With r2SCAN meta-GGA, we obtain for Zr2MoCu (P4/mmm) a G of 39.5 GPa, a Young's modulus E of 108 GPa, a Poisson's ratio ν of 0.36, a density of 7.89 g/cc, an inverse volume compressibility of 131 GPa and an elastic anisotropy index Aᵁ of 0.35.